[transition-state theory on r²SCAN+rVV10 (no better than guessing on published processes)] bare Mo(110) versus amorphous Si3N4 with 4.3 NH2 and 4.3 NH per nm², initial uptake of Mo(CO)6 after the inhibitor benzenethiol (100 Pa; a layer with a one-molecule gap in each cell wherever it stays), precursor at 10 Pa (remark: this method missed its lab check on sticking probabilities; first steps on ideal surfaces, not a film's selectivity; one patch of a glass that a learned potential made; the slab has a lower form; this approach missed its lab check on selectivity; uptake on Mo(110) may be too high): log10 of the uptake rate on Mo(110) over that on Si3N4 (150 °C) = 11.8, log10 of the uptake rate on Mo(110) over that on Si3N4 (250 °C) = 10.3, log10 of the uptake rate on Mo(110) over that on Si3N4 (350 °C) = 9.3